Calculated properties

formula, symmetry, theory, remark, charge-carrier thermal conductivity LσT at 300 K calculated with r²SCAN [W/m-K], c-axis lattice thermal conductivity at 300 K from the Boltzmann transport equation with r2SCAN [W/m-K], vdW-corrected r2SCAN phonon thermal conductivity κ_ph in the direction of best heat conduction at 300 K [W/m-K]
Ge3Te4, R-3m, r2SCAN+rVV10, "without scattering by electrons; metallic, and in good metals electrons carry most of the heat; the lattice part leaves out scattering by electrons, so may be too high", 10.00, 0.56, 2.4